| formula | case | method | remark | result |
|---|---|---|---|---|
| bare Al(111) slab | surface Al atom (bonded to 8 Al, and to Sn of the adsorbate; 0.1 Å above the adsorbate-free surface's top heavy atom; one of 2 alike) beside reacted Sn(NMe2)4 (split into C6H18N3Sn (on Al) and C2H6N (on Al)), θ = 0.91 nm⁻² | r2SCAN ΔSCF on r2SCAN+rVV10 geometries | its lab check passed, but had no case like this; other products may be lower | core-level Al 2p3/2 binding energy (from the Fermi level, calibrated to one measured line) 72.51 eV; core-level Al 2p3/2 binding-energy shift (relative to the substrate's own line) -0.14 eV; initial-state part of the Al 2p3/2 shift (relative to the substrate's own line) -0.10 eV; final-state (screening) part of the Al 2p3/2 shift (relative to the substrate's own line) -0.04 eV |
| bare amorphous Al2O3 | surface Al atom (bonded to 3 O, and to C of the adsorbate; 0.1 Å below the adsorbate-free surface's top heavy atom) beside intact adsorbed AlMe3, coverage 0.90 per nm² | HSE06 ΔSCF on r2SCAN+rVV10 geometries | its lab check passed, but had no case like this; one small patch, and a learned potential made the glass; its calibration, in a metal, may not carry over; at best metastable, as a reacted form is lower | core-level Al 2p3/2 binding energy (from the vacuum level of the adsorbate-free surface, calibrated to one measured line) 79.48 eV |
| surface-hydroxylated anatase TiO₂(001) (4.7 OH_t/nm²) | Al atom (in C2H6Al; bonded to 2 C, and to 2 O of the surface) of the adsorbed product of the step O-H* + AlMe3 → O-AlMe2* + CH4, θ = 0.78 nm⁻² | HSE06 ΔSCF on r2SCAN+rVV10 geometries | its lab check passed, but had no case like this; the real surface's full reconstruction is left out; its calibration, in a metal, may not carry over; the product may have lower forms | core-level Al 2p3/2 binding energy (from the vacuum level of the adsorbate-free surface, calibrated to one measured line) 78.10 eV |
| AlN(0001), with three F for every four top Al atoms | surface Al atom (bonded to 3 N, and to S of the adsorbate; 1.8 Å below the adsorbate-free surface's top heavy atom) beside intact adsorbed EtSH, coverage 1.00 per nm² | r2SCAN ΔSCF on r2SCAN+rVV10 geometries | its lab check passed, but had no case like this; the slab has an unscreened polarization field; the slab's own field lowers the top's lines by roughly 0.55 eV against the substrate's; its calibration, in a metal, may not carry over; a bond of the surface opens | core-level Al 2p3/2 binding energy (from the vacuum level of the adsorbate-free surface, calibrated to one measured line) 80.07 eV |
| clean, dimerized Si₀.₅Ge₀.₅(100) with p(2x2) dimer buckling | Al atom (bonded to 2 C and Cl, and to Ge of the surface) of intact adsorbed AlMe2Cl, θ = 0.82 nm⁻² | r2SCAN ΔSCF on r2SCAN+rVV10 geometries | its lab check passed, but had no case like this; one random arrangement of the alloy; its calibration, in a metal, may not carry over; at best metastable, as a reacted form is lower | core-level Al 2p3/2 binding energy (from the vacuum level of the adsorbate-free surface, calibrated to one measured line) 77.96 eV |
| hydroxylated monoclinic ZrO2(-111), with 4.5 bridging OH per nm² | Al atom (bonded to 3 C, and to O of the surface) of intact adsorbed AlEt3, coverage 0.75 per nm² | PBEsol ΔSCF on r2SCAN+rVV10 geometries | its lab check passed, but had no case like this; its calibration, in a metal, may not carry over; a bond of the surface opens | core-level Al 2p3/2 binding energy (from the vacuum level of the adsorbate-free surface, calibrated to one measured line) 76.59 eV |
| bare, unpassivated (110) RuAl | surface Al atom (bonded to 6 Ru and 2 Al, and to Ru of the adsorbate; 0.1 Å below the adsorbate-free surface's top heavy atom; one of 2 alike) beside intact adsorbed RuCp2, θ = 1.00 nm⁻² | PBEsol ΔSCF on r2SCAN+rVV10 geometries | its lab check passed, but had no case like this; partly dissociated, with a bond stretched by over 18%; its calibration, in a metal, may not carry over; at best metastable, as a reacted form is lower | core-level Al 2p3/2 binding energy (from the Fermi level, calibrated to one measured line) 71.79 eV |
| (2×1)-reconstructed Si(100) surface with one Si–NH₂ and one Si–H per dimer, all Si–NH₂ on the same side of the row | Al atom (bonded to O and 2 C, and to N of the surface) of intact adsorbed AlMe2(OiPr), θ = 0.85 nm⁻² | PBEsol ΔSCF on r2SCAN+rVV10 geometries | its lab check passed, but had no case like this; its calibration, in a metal, may not carry over | core-level Al 2p3/2 binding energy (from the vacuum level of the adsorbate-free surface, calibrated to one measured line) 76.67 eV |
| hydroxylated bixbyite In₂O₃(111) surface with 3.4 bridging OH groups per nm² | Al atom (in AlCl2; bonded to 2 Cl, and to 2 O of the surface) of the adsorbed product of the step O-H* + AlCl3 → O-AlCl2* + HCl, θ = 0.56 nm⁻² | PBEsol ΔSCF on r2SCAN+rVV10 geometries | its lab check passed, but had no case like this; its calibration, in a metal, may not carry over; the product may have lower forms | core-level Al 2p3/2 binding energy (from the vacuum level of the adsorbate-free surface, calibrated to one measured line) 78.54 eV |